Computed values

At the r2SCAN level, Mo$_{3}$Si$_{4}$As$_{4}$Se$_{2}$S$_{6}$ (Cm, monoclinic) (remark: without LO-TO splitting) shows a highest-frequency Γ mode without LO–TO splitting of 523 cm-1.
At the r2SCAN level, ordered Hg$_{0.2}$Cd$_{0.8}$O (I4/m, tetragonal) shows a heat of formation of -1.05 eV per atom.
At the r2SCAN level, CeFeCo$_{3}$Cu (P$\bar{6}$m2, hexagonal) shows a net spin moment of 0.99 μB per atom.
According to HSEsol, BaScHfSbSe6 (Pc) has a computed minimum direct energy gap of 1.79 eV, a computed electronic band gap E$_{g}$ with SOC included of 1.61 eV, a theoretical density of 5.98 g/cc and an E$_{hull}$ (compound itself excluded from the hull) of 81 meV per atom.
At the r2SCAN level, IrPtSb$_{3}$ (R$\bar{3}$, rhombohedral) shows a net spin moment of 0.00 μB per atom.
At the optB86b-vdW level, pilsenite (Bi4Te3) (R-3m) shows a computed band-gap energy of 0.00 eV.
According to Boltzmann equation in PET-MAD, on a structure that the potential relaxed and DFT didn't, Mg$_{2}$ZnSb$_{2}$ (I4$_{1}$/acd, tetragonal) (temperature: 300) has a mean phonon thermal conductivity κ$_{ph}$ at room temperature from the Peierls-Boltzmann equation with a learned interatomic potential of 0.94 W/m·K, a lattice contribution to the thermal conductivity at room temperature, maximum over all directions (Boltzmann transport, machine-learnt potential) of 1.02 W/m·K, a lowest directional lattice thermal conductivity at room temperature from the Boltzmann transport equation with a machine-learning interatomic potential of 0.79 W/m·K, a ratio of maximum to minimum directional lattice thermal conductivity at room temperature from the Boltzmann transport equation with a machine learning interatomic potential of 1.28, a MLIP-BTE average κ$_{lat}$ at room temperature with no isotope scattering of 0.95 W/m·K and an average phonon linewidth-to-frequency ratio at room temperature from the Boltzmann transport equation with a machine-learned interatomic potential of 4.10 %.
According to r2SCAN+rVV10, titanium diphosphate (P2$_{1}$/c, monoclinic) has a heat of formation of -2.73 eV per atom.
According to r2SCAN+U, CaSnW$_{2}$O$_{8}$ (C2, monoclinic) has a computed minimum direct energy gap of 3.03 eV.
According to r2SCAN, WRe3C2 (P3m1) has a modulus of rigidity (G) of 239 GPa and a tensile modulus of 598 GPa.
At the r2SCAN, with independent particles level, Os2TiAl (P63/mmc) shows a k (film, λ = 365 nm) of 2.73 and a thin-film refractive index (n) at λ = 365 nm of 2.52.
According to isotropic Eliashberg theory in r2SCAN, GaAl$_{4}$B$_{6}$ (R$\bar{3}$m, rhombohedral) (spin-orbit: if heavy) has an isotropic Eliashberg T$_{c}$ (r2SCAN, SOC-corrected where applicable) of 7.4 K.
According to r2SCAN, harmonic, CaLa$_{3}$Rh$_{4}$O$_{14}$ (R$\bar{3}$m, rhombohedral) has a lowest Γ-point optical phonon frequency (r2SCAN, negative if imaginary) of 45 cm-1, a maximum Γ-point phonon frequency ω$_{max}$ (r²SCAN, no non-analytic term correction) of 586 cm-1, a lowest r2SCAN phonon frequency at zone-boundary points q = G/2 (negative if imaginary) of 54 cm-1, a frequency of the most unstable phonon mode from r2SCAN (negative, or 0 if all modes are stable) of 0 cm-1, a highest lattice vibrational frequency from the r2SCAN meta-GGA of 607 cm-1 and a mean phonon wavenumber at the r²SCAN level of 329 cm-1.
At the r2SCAN+rVV10 level, KAl$_{2}$GeAs (P2/m, monoclinic) shows a theoretical density of 3.33 g/cc, an E$_{hull}$ (compound itself excluded from the hull) of -31 meV per atom and a crystal binding energy relative to isolated atoms of 3.55 eV per atom.
According to r2SCAN, Mg$_{4}$Ta$_{2}$WO$_{12}$ (R$\bar{3}$, rhombohedral) has a high-frequency dielectric constant of 4.45, a frequency of the lowest-lying optic mode at the zone centre of 128 cm-1 and a highest optical phonon frequency for q → 0 including the nonanalytic term of 876 cm-1.
According to r2SCAN, EuTa$_{2}$WS$_{6}$ (P$\bar{6}$, hexagonal) (temperature: 300) (remark: without scattering by spins) has a κ$_{L}$ along the highest-κ direction at room temperature (r2SCAN, BTE) of 17.11 W/m·K, an isotopically pure average lattice thermal conductivity at room temperature (r2SCAN, BTE) of 13.09 W/m·K, a BTE-calculated LTC along the a axis at room temperature using r2SCAN of 17.11 W/m·K, a κ$_{L}$ along b at room temperature (r2SCAN, phonon BTE) of 17.11 W/m·K and a κ$_{L}$ along c at room temperature (r2SCAN-BTE) of 4.09 W/m·K.
According to GW (G₀W₀@r2SCAN), Si(BO3)F (R3) has a computed band-gap energy of 10.45 eV.
According to r2SCAN+rVV10, TeSe (C2/m, monoclinic) has a heat of formation of 0.12 eV per atom.
According to r2SCAN+rVV10, Be5Sb2SiTe4 (P-4m2) has a heat of formation of -0.28 eV per atom.
According to phonons at Γ and the response to a field (r2SCAN+rVV10), InGaTe2 (R3m) (temperature: 600, bands: hse06, carriers: electrons, doping: 19) has a DC dielectric constant specified in the AMSET settings of 10.9 and a polar phonon effective energy ħω_eff of 22 meV.
According to r2SCAN, Nb$_{8}$AuIn (Cmmm, orthorhombic) has a heat of formation of -0.02 eV per atom.
According to r2SCAN, Pd$_{2}$AgHg (I4/mmm, tetragonal) has a V/N of 16.8 Å3/atom.
At the HSE06 with spin-orbit coupling where it matters, at 300 K level, CsAg (Fm-3m) shows a m*$_{DOS}$,h (HSE06) of 1.75 m_0.
At the HSE06 level, SnGeSi$_{4}$ (P2/m, monoclinic) shows a κ$_{lat}$ (a axis, 300 K, HSE06 BTE) of 20.85 W/m·K, a HSE06 phonon thermal conductivity in the b direction at room temperature from Boltzmann transport theory of 28.60 W/m·K, a κ$_{L}$,c (300 K, BTE, HSE06) of 10.11 W/m·K, a Λ at κ$_{cum}$/κ$_{L}$ = 0.5 (HSE06 phonon BTE, 300 K) of 121.2 nm, an isotropic average of κ$_{l}$ at room temperature in the absence of isotopic disorder (HSE06 Boltzmann transport calculation) of 21.28 W/m·K and a four-phonon scattering fraction for heat-carrying phonons at room temperature (BTE, HSE06) of 8.5 %.